Calculations on vanadium incorporated on the Cu sublattice (site 1 of 3) in Cu$_2$C$_3$S$_3$ in P$\bar{1}$, no. 2 (1 in 8) with DFT (PBEsol) yield a near-Fermi-level density of states (DOS, window half-width ≈ 0.4 eV) of 0.219 states/eV per atom, a spin polarization around the Fermi energy of 20.00 %, a net magnetic moment of the simulation cell (spin only) of 1.748 Bohr magnetons and a highest spin moment of any atom of 1.581 Bohr magnetons.
Calculations on a neutral missing Pd atom (site 4 of 5) in WPd$_{12}$In$_3$ intermetallic in P4/mmm, no. 123 (32-atom cell) with LAK yield a near-Fermi-level density of states (DOS, window half-width ≈ 0.4 eV) of 0.453 states/eV per atom.
Calculations on Mg incorporated on the Zn sublattice in LaAu$_2$Zn$_2$ intermetallic in I4/mmm, no. 139 (1 in 10) with DFT (PBEsol) yield a near-Fermi-level density of states (DOS, window half-width ≈ 0.4 eV) of 0.550 states/eV per atom.
With hybrid DFT (HSE06), we obtain for a neutral missing As atom in HfZrSbAs in P$\bar{6}$m2, no. 187 (32-atom cell) a near-Fermi-level density of states (DOS, window half-width ≈ 0.4 eV) of 0.394 states/eV per atom.
With DFT-LDA, we obtain for MoP$_2$ (molybdenum diphosphide) in Cmc2$_1$, no. 36 a near-Fermi-level density of states (DOS, window half-width ≈ 0.4 eV) of 0.185 states/eV per atom.
Calculations on Ti incorporated on the Mn sublattice in Cu2Sb-type manganese aluminum germanide (1 in 8) with DFT (PBEsol) yield a near-Fermi-level density of states (DOS, window half-width ≈ 0.4 eV) of 0.509 states/eV per atom, a spin polarization around the Fermi energy of -14.84 %, a net magnetic moment of the simulation cell (spin only) of 13.91 Bohr magnetons and a highest spin moment of any atom of 2.085 Bohr magnetons.
Calculations on Cd incorporated on the Mg sublattice (next to 12 Co, 3 Mg and 1 Nb) in Mg$_3$NbCo$_8$ intermetallic in P3m1, no. 156 (1 in 9) with DFT (r2SCAN) yield a near-Fermi-level density of states (DOS, window half-width ≈ 0.4 eV) of 0.842 states/eV per atom, a spin polarization around the Fermi energy of -48.96 %, a net magnetic moment of the simulation cell (spin only) of 37.03 Bohr magnetons and a highest spin moment of any atom of 1.863 Bohr magnetons.
Calculations on Fe3RuGa2 in P1 with DFT (r2SCAN) yield a near-Fermi-level density of states (DOS, window half-width ≈ 0.4 eV) of 0.501 states/eV per atom, a spin polarization around the Fermi energy of -39.47 %, a highest spin moment of any atom of 2.982 Bohr magnetons and a ΔE$_{mix}$ vs. Cmcm Fe$_2$Ga and Cmcm Ru$_2$Ga of -8.563 meV atom⁻¹.
With OFR2, we obtain for a neutral missing Ga atom (5-fold site) in BaAu$_2$Ga$_2$ intermetallic in P4/nmm, no. 129 (40-atom cell) a near-Fermi-level density of states (DOS, window half-width ≈ 0.4 eV) of 0.514 states/eV per atom.
With hybrid DFT (HSE06), we obtain for neutral antisite Au on the Ir sublattice in ScIrAu$_2$ intermetallic in P4/mmm, no. 123 (32-atom cell) a near-Fermi-level density of states (DOS, window half-width ≈ 0.4 eV) of 0.202 states/eV per atom.
Calculations on In incorporated on the Al sublattice in yttrium aluminum sulfide Y$_4$AlS$_3$ in Cmmm, no. 65 (1 in 4) with hybrid DFT (HSE06) yield a near-Fermi-level density of states (DOS, window half-width ≈ 0.4 eV) of 0.300 states/eV per atom.
With hybrid DFT (HSE06), we obtain for Pt7Ag5 in Cm a near-Fermi-level density of states (DOS, window half-width ≈ 0.4 eV) of 0.621 states/eV per atom.
With HSEsol, we obtain for ordered Sr$_4$As$_{0.5}$P$_{2.5}$ in I$\bar{4}$, no. 82 a near-Fermi-level density of states (DOS, window half-width ≈ 0.4 eV) of 0.733 states/eV per atom.
With rev-vdW-DF2, we obtain for Ga incorporated on the In sublattice (site 1 of 2) in InSb (indium monoantimonide) in Cmcm, no. 63 (16.7% Ga) a near-Fermi-level density of states (DOS, window half-width ≈ 0.4 eV) of 0.416 states/eV per atom.
With r2SCAN+SOC, we obtain for Pd9ZnBi2 in P4/mmm a near-Fermi-level density of states (DOS, window half-width ≈ 0.4 eV) of 0.490 states/eV per atom.
With DFT (r2SCAN), we obtain for Pd incorporated on the Cu sublattice in zirconium copper germanide ZrCuGe$_2$ in P4/nmm, no. 129 (1 in 8) a near-Fermi-level density of states (DOS, window half-width ≈ 0.4 eV) of 0.397 states/eV per atom.